compound  symmetry  functional  remark  energy of mixing from BaSrTe2 and BaCaTe2 in the R-3m structure [meV/atom]
Ba4 Ca3 Sr1 Te8  R-3m, No. 166  TM  doubtful: it includes the strain energy of another functional's geometry  3.791